DFT results

| Compound | Case | Method | Remark | Result |
|---|---|---|---|---|
| In_Si near the a-SiO₂/a-InGaZnO₄ interface | 0.2 Å into the amorphous SiO2 from interface 1, at a site bonded to 4 O | TASK | one site in one model; one charge is only metastable; involves a charge at which the stack's own anions bond to each other; a charge may be bound only by the small cell; the same calculation in HSE06 missed its lab check | +1/0 CTL referenced to the VBM of amorphous InGaZnO₄ -0.76 eV |
| Zn_Al near the a-Al₂O₃/a-InGaZnO₄ interface | 0.9 Å into the amorphous Al2O3 from interface 1, at a site bonded to 4 O | HSE | one site in one model; a metastable level; the glass itself may hold the carrier; includes a wider rearrangement of the stack; not converged with the cell's size; this method missed its lab check | 0/-1 CTL referenced to the VBM of amorphous InGaZnO₄ 0.96 eV; separation between the amorphous InGaZnO₄ conduction-band edge and the 0/-1 trap level, EC − Et 1.66 eV; 0/-1 CTL referenced to the VBM of amorphous Al₂O₃ 0.61 eV; separation between the amorphous Al₂O₃ conduction-band edge and the 0/-1 trap level, EC − Et 4.83 eV |
| interstitial O near the interface of amorphous HfO2 on amorphous InGaZnO4 | 3.8 Å into the amorphous HfO2 from interface 1, bonded to 3 Hf at charge +2, bonded to 1 Ga + 2 Hf + 1 In at charge -2 | TASK | one site in one model; one charge is only metastable; the defect moves or rebonds away from this site; the same calculation in HSE06 missed its lab check | +1/0 CTL referenced to the VBM of amorphous InGaZnO₄ -0.13 eV |